| Crystal | Symmetry | System | Method | Remark | Adsorption energy of H less that of O by r2SCAN [eV] |
|---|---|---|---|---|---|
| trigonal intermetallic NiAu7In | P312, trigonal | slab: large | r2SCAN | −1.19 eV on another face | -2.37 |
| orthorhombic palladium boride Pd6B | Fddd, orthorhombic | - | r2SCAN | −0.40 eV on another face | -1.83 |